Calculations on a (001) slab of Pb₄Pt [Ccce, orthorhombic] (10.0 Å film) with optB88-vdW yield a work function of 3.9 eV. With DFT (PBEsol), we obtain for a (001) slab of Al₃Zn₂ [Immm, orthorhombic] (7.1 Å film) a work function of 4.1 eV. With DFT (PBEsol), we obtain for a (112̄0) slab of CoFeNi [P3m1, trigonal] (3.7 Å film) a work function of 4.5 eV. Calculations on a sheet of 1T-CrTe2 [P-3m1] (2 layers) with DFT-LDA yield a work function of 5.4 eV. As measured, SnSe (Pnma) has a work function of 3.9 eV. Calculations on the (110) surface of rock-salt SnSe [Fm-3m] (6.4 Å film) with r2SCAN meta-GGA yield a work function of 4.1 eV. With DFT (PBE), we obtain for a (100) slab of CoGeIrSi [P2₁, monoclinic] (13.9 Å film) a work function of 4.5 eV. Measurements on Pd (fcc (A1), Fm-3m) find a work function of 4.99 eV. With DFT (PBEsol), we obtain for the (10-10) surface of hcp Pd [P63/mmc] (14.1 Å film) a work function of 5.3 eV. With DFT-LDA, we obtain for a (110) slab of B2 MgY [Pm3̄m, cubic] (16.1 Å film) a work function of 3.9 eV. With DFT-LDA, we obtain for a (100) slab of CHf₄N₂ [I4/mmm, tetragonal] (6.7 Å film) a work function of 3.2 eV. Calculations on a (111) film of YIn3 (about 11 Å thick, with Pb for the outermost In) with r2SCAN meta-GGA yield a work function of 3.7 eV. Calculations on a (110)-cut slab of PbS₂Sn (about 12 Å thick ({100} on the underlying cubic axes), with Hg for the outermost Pb) with rev-vdW-DF2 yield a work function of 5.1 eV. With MS2, we obtain for a sheet of FeI2 (under +0.5% of biaxial strain in its plane) (remark: not the ground state) a work function of 5.2 eV.